Computed values

According to rev-vdW-DF2, the reaction Ni(Me-amd)* → Ni* + Me-amd* on Ni-terminated δ-Ni2Si(100) (axes b < a < c) (Me-amd: N,N'-dimethylacetamidinate) (remark: this method puts whole depositions too far uphill) has a reaction energy at infinite separation of the adsorbed species of 0.11 eV.
According to r2SCAN+rVV10//rev-vdW-DF2, *CH2C(C)C(CH3)CO → *CHC(C)C(CH3)CO + *H over Ru(10-15) (remark: not checked against measurements) has a reaction energy at infinite separation of the adsorbed species of 0.26 eV.
According to r2SCAN (VASP), Sn substituting for Si at the (111) coherent twin boundary in cubic Si in Fd-3m (net charge 0 e) has a Bader charge on Sn at the site closest to the fault plane of 0.1 e, a distance from Sn on the site closest to the fault plane to its nearest Si neighbor of 2.532 angstrom, an off-site shift Δr(Sn) at the site closest to the fault of 0.01 angstrom, a Bader charge on Sn in the bulk-like region far from the fault of 0.1 e, a shortest nearest-neighbour distance d(Sn–Si) at a site remote from the fault of 2.530 angstrom and an off-center displacement of Sn far from the fault of 0.00 angstrom.
At the ωB97M-V//ωB97X-D3(BJ) level, gas-phase negative ion formation via e⁻ + TiBr4 → TiBr3⁻ + Br (remark: not checked against measurements; unsure, as CCSD(T) disagrees) shows a thermodynamic energy threshold E_thr at 0 K of 0.39 eV.
According to r2SCAN meta-GGA, an added fluorine atom in amorphous MoN (energetically most favourable site in one cell, with molybdenum neighbours 2.08, 2.22 and 2.40 Å away, ZPVE omitted) (remark: not checked against measurements; a most stable site has a host atom moved to another place, and a lower one may have been missed; a learned potential made the glass) has a solution energy per atom at the energetically most favourable site, relative to F2(g) of -3.56 eV.
At the optB88-vdW//rev-vdW-DF2 level, SiHCl3 adsorbed on Si-terminated TaSi2(10-12) (remark: the same calculation in rev-vdW-DF2 missed its lab check; some starts fell apart, so it may be short-lived) shows an E_ads (negative if bound) of -0.51 eV and a ΔE_f (vs. HCl(g), SiH4(g), H2(g)) of -3.01 eV.
At the r2SCAN meta-GGA level, Pca2_1 ZrO2:(Y,Sc) with 3.12% Y and 3.12% Sc on the cation sublattice and 1.56% charge-compensating V_O on the O sublattice (fully relaxed, single Zr30YScO63 SQS) (remark: not checked against measurements) shows a unit-cell edge length a of 5.286 angstrom, a unit-cell parameter b of 5.081 angstrom and a unit-cell dimension along the c axis of 5.118 angstrom.
At the r2SCAN ΔSCF on r2SCAN+rVV10 geometries level, an O atom (in a molecule with no bond to the surface; bonded to H and C; accepting an H bond from O, donating an H bond to O) of intact adsorbed hexafluoroacetylacetone (enol) on hydroxylated alpha-phase Al2O3 (0001) with 15.3 × 10¹⁴ bridging OH groups per cm² (coverage 0.73 × 10¹⁴ cm⁻²) (remark: its lab check passed, but had no case like this; at best metastable, as a reacted form is lower; less sure, as electrons probably drifted into a level that the hole pulls down) shows an O 1s core ionization energy (relative to the vacuum level of the surface with no adsorbate, calibrated using one experimental peak) of 539.23 eV, an O 1s CLS relative to the substrate component of 4.99 eV and a final-state term of ΔE_B(O 1s) relative to the substrate peak of 0.37 eV.
According to rev-vdW-DF2, the reaction CH4* → CH3* + H* on Al/Ir-terminated IrAl(110) (remark: not checked against measurements) has a reaction energy at infinite separation of the adsorbed species of -0.08 eV.
At the HSE06 hybrid DFT level, manganese incorporated on the silicon sublattice (MnSi) in β-Si3N4 (charge 0, spin 3/2, about Cs symmetry, nucleus: N with 2 Si at 1.72 Å and 1 Mn at 1.83 Å, 1.83 Å from the atom with the most spin) shows an isotropic part of the nitrogen-14 hyperfine tensor of -4.58 MHz, a nitrogen-14 anisotropic hyperfine parameter (A∥ − a)/2 of 2.02 MHz, a ¹⁴N nuclear quadrupole coupling constant of -2.76 MHz, a η_EFG of 0.62, an integrated spin magnetization in the atom's Voronoi volume of -0.003 electrons and a s-projected spin magnetization within the atom's PAW sphere of -0.005 electrons.
At the unimolecular rate theory on PBE0-D3(BJ) level, gaseous NbH3Cp2 (10 Pa diluted in 100 Pa N2) (remark: the same calculation in ωB97M-V missed its lab check on main-group rates; the fastest channel needs a change of spin, so may be far slower) shows an upper bound on the total one-step unimolecular decomposition rate constant, as log10(k/s⁻¹), at 100 °C of 4.4, an upper bound on the total one-step unimolecular decomposition rate constant, as log10(k/s⁻¹), at 200 °C of 5.9, an upper bound on the total one-step unimolecular decomposition rate constant, as log10(k/s⁻¹), at 300 °C of 6.5 and an upper bound on the total one-step unimolecular decomposition rate constant, as log10(k/s⁻¹), at 400 °C of 6.7.
According to ωB97M-V//ωB97X-D3(BJ), the gas-phase dissociative electron attachment e⁻ + CuCl(C2Me2) → Cu(C2Me2) + Cl⁻ (C2Me2: 2-butyne) (remark: not checked against measurements) has a thermodynamic energy threshold E_thr at 0 K of 1.49 eV.
At the scalar-relativistic r2SCAN level, an isolated pair of neutral Ti and Hg atoms (lowest electronic state found, classical scattering by the repulsive part of the potential, Hg striking Ti at rest, by laboratory energy) (remark: not checked against measurements) shows a nuclear stopping cross section at 519 eV of 744 eV Å², a nuclear stopping cross section at 1557 eV of 1390 eV Å², a nuclear stopping cross section at 5191 eV of 2570 eV Å² and a nuclear stopping cross section at 15572 eV of 4130 eV Å².
At the HSE06 on r2SCAN+rVV10 geometries level, wurtzite AlN with In on 33.3% of the cation sites ((0001) film at +2% biaxial strain, one quasi-random Al32In16N48 cell, uniform polarization reversal through the layered hexagonal structure) shows a theoretical band-gap energy (at the transition state) of 2.82 eV.
According to ωB97X-D3(BJ), the product complex of the gas-phase protolysis Cu(Me-amd) + HCl → CuCl + HMe-amd (singlet; HMe-amd: N,N'-dimethylacetamidine, Me-amd: N,N'-dimethylacetamidinate) has a S_rel (298 K, 1 bar, separated reactants as zero) of -149.2 J/(mol K) and a Hirshfeld group charge Q of the atoms originating from the first reactant of 0.35 e.
According to r2SCAN-D4/SMD//B3LYP-D4, the aqueous cleavage of the Si-Si bond of SiF3-SiH3 (a cluster model of silicon) by F⁻ (3 further explicit waters, etchant at 1 mol/L, associative path) (remark: this method missed its lab check; no saddle was found, so a constrained structure stands in for it; in ωB97M-V/SMD it lies below a neighboring minimum, so is no barrier from that side) has a ΔG‡(TS1) vs. separated reactants (Si–F formation, 25 °C) of 28.5 kJ/mol.